Calculated properties

ωB97X-D3(BJ) run on gaseous SnCl2(AsH3)⁻, doublet, in loosely held pieces, anion of: (arsine)dichlorotin finished: shortest Sn–Cl interatomic distance = 2.477 Å, interatomic distance d(Sn-As) = 3.650 Å
PBE0-D3(BJ) run on gaseous [SnCl2]2 finished: r_min(Sn–Cl), centre to ligand = 2.373 Å, longest Sn–Cl distance from central atom to ligand = 2.635 Å, intrinsic atomic orbital charge on the central Sn = 0.74 e, atoms-in-molecules (AIM) charge of the central Sn atom = 1.24 e, spacing between the two central atoms = 3.669 Å
PBE0-D3(BJ) run on gaseous SnCl2(SMe2) finished: r_min(Sn–Cl), centre to ligand = 2.409 Å, longest Sn–Cl distance from central atom to ligand = 2.425 Å, distance from the central Sn to the ligand S atom = 2.772 Å, intrinsic atomic orbital charge on the central Sn = 0.62 e, atoms-in-molecules (AIM) charge of the central Sn atom = 1.15 e
ωB97X-D3(BJ) run on gaseous SnCl3(OSiH3)⁻, doublet, anion of: trichloro(siloxo)tin finished: shortest center-to-ligand Sn-Cl distance = 2.394 Å, center-to-ligand d_max(Sn–Cl) = 2.502 Å, interatomic distance d(Sn-O) = 1.981 Å, Cl-Sn-Cl bond angle (min.) = 102 °, max. bond angle Cl-Sn-Cl = 151 °, θ_min(Cl–Sn–O) = 93 °
ωB97X-D3(BJ) run on gaseous SnCl4(py), name: tetrachloro(pyridine)tin finished: shortest center-to-ligand Sn-Cl distance = 2.315 Å, center-to-ligand d_max(Sn–Cl) = 2.328 Å, interatomic distance d(Sn-N) = 2.351 Å, Cl-Sn-Cl bond angle (min.) = 96 °, max. bond angle Cl-Sn-Cl = 119 °, θ_min(Cl–Sn–N) = 83 °
ωB97X-D3(BJ) run on gaseous SnCl3(NMe2), name: trichloro(dimethylamido)tin finished: shortest center-to-ligand Sn-Cl distance = 2.287 Å, center-to-ligand d_max(Sn–Cl) = 2.302 Å, interatomic distance d(Sn-N) = 1.980 Å, Cl-Sn-Cl bond angle (min.) = 107 °, max. bond angle Cl-Sn-Cl = 110 °, θ_min(Cl–Sn–N) = 109 °
ωB97X-D3(BJ) run on gaseous SnCl3(OiPr)⁺, doublet, cation of: trichloro(isopropoxo)tin (remark: the ion is at best metastable) finished: shortest center-to-ligand Sn-Cl distance = 2.237 Å, center-to-ligand d_max(Sn–Cl) = 2.253 Å, interatomic distance d(Sn-O) = 2.095 Å, Cl-Sn-Cl bond angle (min.) = 116 °, max. bond angle Cl-Sn-Cl = 117 °, θ_min(Cl–Sn–O) = 100 °
ωB97X-D3(BJ) run on gaseous SnCl4(py)⁻, doublet, anion of: tetrachloro(pyridine)tin finished: shortest center-to-ligand Sn-Cl distance = 2.388 Å, center-to-ligand d_max(Sn–Cl) = 2.520 Å, interatomic distance d(Sn-N) = 2.725 Å, Cl-Sn-Cl bond angle (min.) = 97 °, max. bond angle Cl-Sn-Cl = 155 °, θ_min(Cl–Sn–N) = 80 °
ωB97X-D3(BJ) run on gaseous SnCl3(NEt2)⁻, doublet, anion of: trichloro(diethylamido)tin finished: shortest center-to-ligand Sn-Cl distance = 2.396 Å, center-to-ligand d_max(Sn–Cl) = 2.524 Å, interatomic distance d(Sn-N) = 2.061 Å, Cl-Sn-Cl bond angle (min.) = 99 °, max. bond angle Cl-Sn-Cl = 153 °, θ_min(Cl–Sn–N) = 97 °
ωB97X-D3(BJ) run on gaseous SnCl3(OPh)⁺, doublet, cation of: trichloro(phenoxo)tin finished: shortest center-to-ligand Sn-Cl distance = 2.239 Å, center-to-ligand d_max(Sn–Cl) = 2.254 Å, interatomic distance d(Sn-O) = 2.043 Å, Cl-Sn-Cl bond angle (min.) = 113 °, max. bond angle Cl-Sn-Cl = 117 °, θ_min(Cl–Sn–O) = 101 °
ωB97X-D3(BJ) run on gaseous SnCl4(NCMe)⁺, doublet, cation of: (acetonitrile)tetrachlorotin finished: shortest center-to-ligand Sn-Cl distance = 2.247 Å, center-to-ligand d_max(Sn–Cl) = 2.515 Å, interatomic distance d(Sn-N) = 2.200 Å, Cl-Sn-Cl bond angle (min.) = 66 °, max. bond angle Cl-Sn-Cl = 122 °, θ_min(Cl–Sn–N) = 90 °